Calculated properties

Q: What does DFT (PBEsol) give for Si(S) in Ag4TeO4S (P213, cubic) (1 out of 4)?
A: The calculated widest gap near the Fermi level is 0.679 eV and the calculated gap between filled and empty levels is 0.000 eV.

Q: What does HSE06 hybrid DFT give for a neutral As vacancy (8-fold site) in NaBe4As3 (R-3m) (32-atom cell)?
A: The calculated widest gap near the Fermi level is 0.609 eV and the calculated gap between filled and empty levels is 0.000 eV.

Q: What does DD-r2SCANH give for Mg2HgZn2S5 (Cm, monoclinic)?
A: The calculated widest gap near the Fermi level is 2.713 eV and the calculated gap between filled and empty levels is 2.713 eV.

Q: What does TASK give for AuAlS2 (C2/c, monoclinic)?
A: The calculated widest gap near the Fermi level is 1.893 eV and the calculated gap between filled and empty levels is 1.893 eV.

Task: estimate the PBE0 result for KZn4P3 (R-3m, rhombohedral).
Answer: calculated widest gap near the Fermi level 1.889 eV and calculated gap between filled and empty levels 1.889 eV

Task: estimate the HSE06 hybrid DFT result for S(Se) in a sheet of SbSeCl (1 out of 10).
Answer: calculated widest gap near the Fermi level 1.930 eV and calculated gap between filled and empty levels 1.930 eV

Task: estimate the HSE06 hybrid DFT result for a neutral Nb-on-Mg antisite in MgNb2S4 (Pnnm) (28-atom cell) (remark: doubtful: a missing or small moment may come from starting with too little spin, or none).
Answer: calculated widest gap near the Fermi level 0.536 eV, calculated gap between filled and empty levels 0.536 eV, net spin moment of the cell 1 μB and largest spin moment on one atom 0.660 μB

Q: What does HSE06 hybrid DFT give for Pb3CdSeTe3 (Amm2, orthorhombic)?
A: The calculated widest gap near the Fermi level is 0.514 eV and the calculated gap between filled and empty levels is 0.514 eV.